formula; space group; functional; result
NaAgCO3; C2/c; r2SCAN shifted to the HSE06 gap; "long-wavelength refractive index 1.85; high-frequency relative permittivity 3.44; real part of the complex refractive index at 589 nm 1.91; birefringence Δn at long wavelengths 0.070; birefringence at a wavelength of 589 nm 0.065; Abbe number Vd 21"
monoclinic TlEuS2O8; P2/c, no. 13; r2SCAN shifted to the HSE06 gap; "long-wavelength refractive index 1.74; high-frequency relative permittivity 3.02; real part of the complex refractive index at 589 nm 1.80; birefringence Δn at long wavelengths 0.109; birefringence at a wavelength of 589 nm 0.157; direct-transition absorption onset at α = 1 × 10⁴ cm⁻¹ 2.74 eV"
monoclinic EuS2C2N2; C2/c, no. 15; r2SCAN shifted to the HSE06 gap; "long-wavelength refractive index 2.00; high-frequency relative permittivity 4.00; real part of the complex refractive index at 589 nm 2.09; birefringence Δn at long wavelengths 0.441; birefringence at a wavelength of 589 nm 0.489; Abbe number Vd 11"
triclinic Co3Li4OF11; P1, no. 1; r2SCAN+U shifted to the HSE06 gap; "long-wavelength refractive index 1.68; high-frequency relative permittivity 2.83; real part of the complex refractive index at 589 nm 1.74; birefringence Δn at long wavelengths 0.119; birefringence at a wavelength of 589 nm 0.153; Abbe number Vd 14"
orthorhombic HgO2; Pbca, no. 61; r2SCAN+rVV10 shifted to the HSE06 gap; "long-wavelength refractive index 2.20; high-frequency relative permittivity 4.83; real part of the complex refractive index at 589 nm 2.40; birefringence Δn at long wavelengths 0.459; birefringence at a wavelength of 589 nm 0.612; direct-transition absorption onset at α = 1 × 10⁴ cm⁻¹ 2.24 eV"
NiTeF6; R-3; r2SCAN+U shifted to the HSE06 gap; "long-wavelength refractive index 1.71; high-frequency relative permittivity 2.93; real part of the complex refractive index at 589 nm 1.75; birefringence Δn at long wavelengths 0.012; birefringence at a wavelength of 589 nm 0.013; Abbe number Vd 26"
Sc2H2BrCl3; P3m1; r2SCAN+rVV10 shifted to the HSE06 gap; "long-wavelength refractive index 2.15; high-frequency relative permittivity 4.62; real part of the complex refractive index at 589 nm 2.23; birefringence Δn at long wavelengths 0.149; birefringence at a wavelength of 589 nm 0.186; Abbe number Vd 19"
orthorhombic Zr2Sb2S7; Imm2, no. 44; r2SCAN+rVV10 shifted to the HSE06 gap; "long-wavelength refractive index 2.93; high-frequency relative permittivity 8.59; real part of the complex refractive index at 589 nm 3.45; birefringence Δn at long wavelengths 0.529; birefringence at a wavelength of 589 nm 0.934; direct-transition absorption onset at α = 1 × 10⁴ cm⁻¹ 1.69 eV"